Calculated properties

(C4H6O4)(Br2) in P-1; r2SCAN+D4; theoretical least direct gap: 2.79 eV